When Ba3Sr3S2Te2Se2 (P2/m) is calculated with PBEsol+D3(BJ), the harmonic mean of the directional hole effective masses is 0.374 mₑ and the ΔH_mix relative to Ba3STeSe (P2/m) and Sr3STeSe (P2/m) is 40.05 meV per atom.